DFT results

crystal, system, method, remark, Hf 4f core-level binding energy shift from the defect-free crystal [eV]
monoclinic hafnium(IV) oxide, "Hf-site Sn adjacent to an O self-interstitial, charge -2, atom: Hf with 8 O at 2.05 to 2.37 Å, 2.1 Å from the defect", PBEsol ΔSCF on r²SCAN geometries, "such values missed their lab check, which had only other elements; the frozen core may make Hf's shifts 10 to 20% too large", -0.62